{"compound": "Y2P4O13", "space_group": "C2221, #20", "system": "300 K", "method": "DFT (r2SCAN)", "heat-capacity-weighted anharmonic linewidth-to-frequency ratio in percent": 3.1}
{"compound": "Cs2KBP2", "space_group": "C2/m, #12", "system": "300 K", "method": "r2SCAN+rVV10", "heat-capacity-weighted anharmonic linewidth-to-frequency ratio in percent": 4.9}
{"compound": "Sr2Cu(HSeO3)2(SeO3)2", "space_group": "P-1, #2", "system": "300 K", "method": "DFT (r2SCAN)", "heat-capacity-weighted anharmonic linewidth-to-frequency ratio in percent": 2.6}
{"compound": "DyNi(SO4)(OH)3", "space_group": "Pnma, #62", "system": "300 K", "method": "r2SCAN+U", "heat-capacity-weighted anharmonic linewidth-to-frequency ratio in percent": 2.7}
{"compound": "LaCrO4(OH)", "space_group": "P21/c", "system": "at 300 K", "method": "DFT (r2SCAN)", "heat-capacity-weighted anharmonic linewidth-to-frequency ratio in percent": 3.6}
{"compound": "K3MoO3(PO4)", "space_group": "C2/m, #12", "system": "300 K", "method": "DFT (r2SCAN)", "heat-capacity-weighted anharmonic linewidth-to-frequency ratio in percent": 5.1}
{"compound": "CsMn(CN)3", "space_group": "Fm-3m", "system": "at 300 K", "method": "DFT (r2SCAN)", "heat-capacity-weighted anharmonic linewidth-to-frequency ratio in percent": 1.6}
{"compound": "NbO(PO4)", "space_group": "Pna21", "system": "at 300 K", "method": "DFT (r2SCAN)", "heat-capacity-weighted anharmonic linewidth-to-frequency ratio in percent": 5.8}
{"compound": "Cs2LiLa(BO3)2", "space_group": "Pbcm, #57", "system": "300 K", "method": "DFT (r2SCAN)", "heat-capacity-weighted anharmonic linewidth-to-frequency ratio in percent": 3.6}
{"compound": "CuZn(OH)3Cl", "space_group": "P21/m, #11", "system": "300 K", "method": "r2SCAN+rVV10", "heat-capacity-weighted anharmonic linewidth-to-frequency ratio in percent": 3.0}
{"compound": "RbLu(SO4)2", "space_group": "P2/c, #13", "system": "300 K", "method": "DFT (r2SCAN)", "heat-capacity-weighted anharmonic linewidth-to-frequency ratio in percent": 2.6}
{"compound": "Na2BSO4F3", "space_group": "P-1, #2", "system": "300 K", "method": "DFT (r2SCAN)", "heat-capacity-weighted anharmonic linewidth-to-frequency ratio in percent": 5.2}
{"compound": "NaNd(SO4)2", "space_group": "P-1", "system": "at 300 K", "method": "DFT (r2SCAN)", "heat-capacity-weighted anharmonic linewidth-to-frequency ratio in percent": 3.6}
{"compound": "K3B6O10Cl (KBOC)", "space_group": "R3m, #160", "system": "300 K", "method": "DFT (r2SCAN)", "heat-capacity-weighted anharmonic linewidth-to-frequency ratio in percent": 2.7}
{"compound": "KPO2NH", "space_group": "R-3, #148", "system": "300 K", "method": "DFT (r2SCAN)", "heat-capacity-weighted anharmonic linewidth-to-frequency ratio in percent": 2.7}
{"compound": "Sm(OH)2Cl", "space_group": "Pnma, #62", "system": "300 K", "method": "DFT (r2SCAN)", "heat-capacity-weighted anharmonic linewidth-to-frequency ratio in percent": 1.8}
{"compound": "Na5Y4Si4O16F", "space_group": "I-4, #82", "system": "300 K", "method": "DFT (r2SCAN)", "heat-capacity-weighted anharmonic linewidth-to-frequency ratio in percent": 3.1}
{"compound": "scheelite-type sodium perrhenate", "system": "300 K", "method": "DFT (r2SCAN)", "heat-capacity-weighted anharmonic linewidth-to-frequency ratio in percent": 5.6}
{"compound": "Zn(OH)F (zinc hydroxyfluoride)", "space_group": "Pnma, #62", "system": "300 K", "method": "DFT (r2SCAN)", "heat-capacity-weighted anharmonic linewidth-to-frequency ratio in percent": 4.2}
{"compound": "BiP3O9 (bismuth metaphosphate)", "space_group": "P21/c, #14", "system": "300 K", "method": "DFT (r2SCAN)", "heat-capacity-weighted anharmonic linewidth-to-frequency ratio in percent": 2.3}
{"compound": "CaSO4", "space_group": "P6222", "system": "at 600 K", "method": "DFT (r2SCAN)", "heat-capacity-weighted anharmonic linewidth-to-frequency ratio in percent": 5.6}